1. AgNiPS4 (I4/mcm): r²SCAN+rVV10 mass density 3.94 g/cc, ΔE vs. competing phases 134 meV atom⁻¹, cohesion energy 3.65 eV per atom
2. rock-salt zirconium carbide (Fm-3m, no. 225): r²SCAN mass density 6.56 g/cc, ΔE vs. competing phases -65 meV atom⁻¹, cohesion energy 7.65 eV per atom, electronic DOS g(EF) 0.13 per eV per atom; vs lab value: density 6730 kg/m³, cohesive energy 7.875 eV per atom (NaCl type)
3. MgMoO (P2₁/m, no. 11), spin-unpolarized: r²SCAN mass density 6.49 g/cc, cohesion energy 5.19 eV per atom, electronic DOS g(EF) 0.218 per eV per atom
4. NiScO₃ (Cmcm, no. 63): r²SCAN+U mass density 4.71 g/cc, ΔE vs. competing phases 133 meV atom⁻¹, electronic DOS g(EF) 0.04 per eV per atom